Na2TbAcSe4 in P2/m / r2SCAN+rVV10 / hole mass (normal to the bc plane): 0.80 m_e / hole mass (along c): 1.9 m_e / hole mass (along b): 2.1 m_e
IrP3O9 in Cc / r²SCAN / hole mass (at 12° from the normal to the bc plane): 2.3 m_e / hole mass (along b): 17 m_e / hole mass (at 12° from c): 19 m_e
Rb2KTlCl4 in P2/m / r2SCAN+rVV10 / hole mass (along c): 2.9 m_e / hole mass (along b): 4.3 m_e / hole mass (normal to the bc plane): 5.2 m_e
La3Cd2Sb3O14 in R-3m / r²SCAN / hole mass (in the ab plane): 2.6 m_e / hole mass (along c): 1.4 m_e
C13H22O in P-1 / r2SCAN+rVV10 / hole mass (at 6° from a): 23 m_e
Ca4MgS5 in Immm / r²SCAN / hole mass (along b): 0.74 m_e / hole mass (along a): 1.1 m_e / hole mass (along c): 1.1 m_e
CsSr(N3)3 in C2/c / r²SCAN / hole mass (normal to the bc plane): 3.2 m_e / hole mass (along c): 7.6 m_e / hole mass (along b): 9.7 m_e
BaNdAgS3 in Cmcm / r2SCAN+rVV10 / hole mass (along a): 0.61 m_e / hole mass (along c): 1.1 m_e / hole mass (along b): 1.2 m_e
Eu2TeI2 in R-3m / r2SCAN+rVV10 / hole mass (in the ab plane): 3.9 m_e / hole mass (along c): 39 m_e
Ba2OIF in Cmme / r2SCAN+rVV10 / hole mass (along a): 1.7 m_e / hole mass (along b): 5.0 m_e
KBeAcF6 in P21/m / r²SCAN / hole mass (along b): 3.1 m_e / hole mass (at 3° from [10−1]): 19 m_e / hole mass (at 10° from [101]): 30 m_e
Fe2SnCl8 in C2/m / r2SCAN+U+rVV10 / hole mass (at 12° from a): 1.5 m_e / hole mass (along b): 7.5 m_e / hole mass (at 12° from the normal to the ab plane): 8.4 m_e
Zr2ICl5 in Amm2 / r2SCAN+rVV10 / hole mass (along a): 0.089 m_e / hole mass (along c): 32 m_e
MnInVF6 in C2 / r2SCAN+U / hole mass (at 9° from [10−1]): 2.7 m_e / hole mass (along b): 4.1 m_e / hole mass (at 12° from [101]): 25 m_e
CaPbCr2O8 in P-3m1 / r²SCAN / hole mass (in the ab plane): 4.0 m_e / hole mass (along c): 1.7 m_e
Rb2TeSe4 in C2/m / r2SCAN+rVV10 / hole mass (along b): 0.53 m_e / hole mass (at 13° from the normal to the ab plane): 0.62 m_e / hole mass (at 13° from a): 1.5 m_e